Calculated properties

DFT (r2SCAN) run on titanium iridium silicide (TiIrSi) [Pnma, no. 62], uniaxial strain ε = +1% along [001] finished: mean density of states in a window of roughly ±0.4 eV centred on E_F = 0.615 states/eV per atom, ΔE vs. the undeformed cell = 1.308 meV atom⁻¹, uniaxial stress (+ tensile, − compressive) = 2.971 GPa
hybrid DFT (HSE06) run on NpSbSe [P4/nmm, no. 129] finished: mean density of states in a window of roughly ±0.2 eV centred on E_F = 0.091 states/eV per atom, electron spin polarization in an energy window around E_F = 62.34 %, maximum local spin moment = 3.779 μ_B
DFT (r2SCAN) run on intermetallic Pd2CuSn4 [C2/m, no. 12] finished: E_f = -0.2 eV atom⁻¹
BEEF-vdW run on barium tantalum oxide (BaTa3O8) [P21/m, no. 11] (remark: doubtful: it includes the strain energy of another functional's geometry) finished: E_f = -2.8 eV atom⁻¹
r2SCAN+rVV10 run on Co2Pt2PdMn2Ni [C2/m, no. 12] finished: E_f = -0.3 eV atom⁻¹
DFT (PBEsol) run on strontium indium aluminum sulfide (SrInAlS4) [P4/nbm, no. 125] finished: effective mass of electrons = 0.32 m_0
HSE03 run on intermetallic Ni2CuAl5 [Imm2, no. 44] finished: mean density of states in a window of roughly ±0.2 eV centred on E_F = 0.323 states/eV per atom
SevenNet-l3i5 (machine-learned potential) run on intermetallic Rh3Sn4 [R-3m, no. 166] finished: mean atomic volume = 20 A^3/atom